With r2SCAN+rVV10, we obtain for rhombohedral C<sub>4</sub>Si<sub>3</sub>Zr [R3m, #160] a hole effective mass m<sub>h</sub>* harmonically averaged over directions of 0.725 m₀.
Calculations on Sc2Sn [P63/mmc] with WC yield a ΔE<sub>f</sub> of -0.6 eV atom⁻¹.
With r2SCAN+D3(BJ), we obtain for hexagonal AsBrS [P6<sub>3</sub>mc, #186] a hole effective mass m<sub>h</sub>* harmonically averaged over directions of 0.971 m₀.
With PET-OMat-S (machine-learned potential), we obtain for tetragonal CdIrRhTi [I-4m2, #119] (same cell size and shape as TiIrRhIn) (remark: without LO-TO splitting) a maximum zone-center phonon frequency (no LO-TO splitting) of 217 cm-1.
With hybrid DFT (HSE06), we obtain for orthorhombic BiKLi<sub>2</sub> [Pmmn, #59] a volume of 29 Å3/atom.
With PET-MAD-S 1.6 (machine-learned potential), we obtain for In5AsSb4 [I-4m2] a volume of 34 Å3/atom.
With rVV10, we obtain for monoclinic ordered SnTeS<sub>0.25</sub>Se<sub>0.75</sub> [Cm, #8] a volume of 29 Å3/atom.
Calculations on Hg4S3Te [Pmn21] with PET-MAD-S 1.6 (machine-learned potential) yield a volume of 28 Å3/atom.
Calculations on monoclinic ordered Cs<sub>1.5</sub>Rb<sub>0.5</sub>CuP [Pm, #6] ((100) plane strained biaxially by -3.6%, remaining dimensions unchanged) with r2SCAN+D4 (remark: doubtful) yield a direction-averaged optical dielectric constant of 6.376 and an orientationally averaged refractive index in the long-wavelength limit of 2.525.
With DFT (r2SCAN), we obtain for rhombohedral CCdN<sub>2</sub> [R-3m, #166] a lowest optical phonon frequency at Γ (imaginary shown as negative) of 194.3 cm-1, a direction-averaged optical dielectric constant of 4.143, an orientationally averaged refractive index in the long-wavelength limit of 2.035 and an extraordinary minus ordinary refractive index of 0.648.
Calculations on tetragonal AlNaSe<sub>2</sub> [I4/mcm, #140] with SevenNet-l3i5 (machine-learned potential) yield a ΔE<sub>f</sub> of -1.0 eV atom⁻¹.
With DFT (r2SCAN), we obtain for tetragonal BaGa<sub>3</sub>In [I-4m2, #119] ((001) plane strained biaxially by +1%) a volume of 24 Å3/atom.
With HSEsol, we obtain for orthorhombic Si<sub>2</sub>Ta<sub>3</sub>Ti [Fmm2, #42] ((001) plane strained biaxially by +1.5%) an electronic DOS in a window of about ±0.2 eV centered on the Fermi energy of 0.443 states/eV per atom, a strain-induced change in total energy of 9.652 meV per atom and a direction-averaged in-plane stress σ<sub>ip</sub> (positive for tension) of 6.466 GPa.
Calculations on Rb2KInI4 [P2/m] with DFT (PBEsol) yield a direction-averaged optical dielectric constant of 3.596 and an orientationally averaged refractive index in the long-wavelength limit of 1.896.
Calculations on trigonal Ag<sub>3</sub>RbTe<sub>2</sub> [P-3m1, #164] ((0001) plane strained biaxially by +0.8%) with DFT (PBEsol) yield a lowest optical phonon frequency at Γ (imaginary shown as negative) of 40.57 cm-1, a direction-averaged optical dielectric constant of 6.045, an orientationally averaged refractive index in the long-wavelength limit of 2.459 and an extraordinary minus ordinary refractive index of -0.172.
Calculations on rhombohedral Cd<sub>2</sub>O<sub>6</sub>SbY [R3, #146] (same cell size and shape as Cd<sub>2</sub>YBiO<sub>6</sub>) with DFT (r2SCAN) (remark: without LO-TO splitting) yield a maximum zone-center phonon frequency (no LO-TO splitting) of 658 cm-1.
With DFT (PBEsol), we obtain for CsNa2P [R-3m] (on the lattice of CsNa2As) a theoretical minimum vertical band gap of 0.241 eV.
With DFT (PBEsol), we obtain for orthorhombic AlGaLaY [Amm2, #38] a bulk modulus K of 57 GPa.
Calculations on YAl2 [P6/mmm] (+2% biaxial strain in the (0001) plane, other dimensions held) with DFT (r2SCAN) yield a lowest optical phonon frequency at Γ (imaginary shown as negative) of 160.7 cm-1.
With DFT (PBEsol), we obtain for rhombohedral As<sub>2</sub>HfMg [R-3m, #166] a lowest optical phonon frequency at Γ (imaginary shown as negative) of 110.6 cm-1.
With MACE-MPA-0 (machine-learned potential), we obtain for monoclinic Bi<sub>3</sub>Ga<sub>3</sub>Se<sub>5</sub>Te [Cm, #8] an isotropic aggregate V<sub>S</sub> of 1.497 km s⁻¹ and a Θ<sub>D</sub> (elastic) of 163.4 K.
Calculations on MgSn2Zn2O5 [R3m] with DFT-LDA yield a theoretical band gap of 0.0 eV.
Calculations on orthorhombic ordered In<sub>0.25</sub>Al<sub>0.75</sub>As [Pmm2, #25] with SevenNet-l3i5 (machine-learned potential) yield a volume of 25 Å3/atom.
Calculations on rhombohedral ordered AlP<sub>0.5</sub>As<sub>0.25</sub>Sb<sub>0.25</sub> [R3m, #160] ((0001) plane strained biaxially by +1.5%) with DFT (r2SCAN) yield a volume of 24 Å3/atom.
With DFT (PBEsol), we obtain for rhombohedral Cu<sub>3</sub>Mg<sub>2</sub>Ni [R-3m, #166] (same cell size and shape as Mg<sub>2</sub>IrCu<sub>3</sub>) an ab-plane electron-phonon resistivity at 300 K of 5.686 micro-ohm cm, a ρ<sub>c</sub> (phonon-limited, 300 K) of 16.91 micro-ohm cm, a λ<sub>e</sub>-ph of 0.167 and an electron mean free path (EMFP) at 300 K of 19.45 nm.
Calculations on In2SnO5 [Cmcm] with hybrid DFT (HSE06) yield a theoretical minimum vertical band gap of 3.036 eV.
Calculations on rhombohedral ClH<sub>3</sub>O [R3m, #160] with HSE06+D3 yield a theoretical band gap of 6.9 eV.
Calculations on orthorhombic ordered Ga<sub>0.75</sub>Al<sub>0.25</sub>As<sub>0.25</sub>Sb<sub>0.75</sub> [Pmm2, #25] with DFT (PBEsol) yield a lowest optical phonon frequency at Γ (imaginary shown as negative) of 49.89 cm-1.
With DFT (r2SCAN), we obtain for Au2CuAl [P4/mmm] (on the lattice of Pt2CuAl) an average nearest-neighbor distance ⟨d<sub>NN</sub>⟩ of 2.643 angstrom and an average of the 12 shortest interatomic distances from the Au site of 2.698 angstrom.
Calculations on Cu3Nb2O8 [P-1] with HSE12s (remark: not the ground state) yield a total magnetic moment per atom of 0.2 μB/atom.
Calculations on tetragonal PbSiSn<sub>2</sub> [I-42d, #122] (+2% uniaxial deformation along [110], cell otherwise fixed) with hybrid DFT (HSE06) yield a theoretical band gap of 0.0 eV.
Calculations on MgZn3S4 [Pm] with hybrid DFT (HSE06) yield a volume of 21 Å3/atom.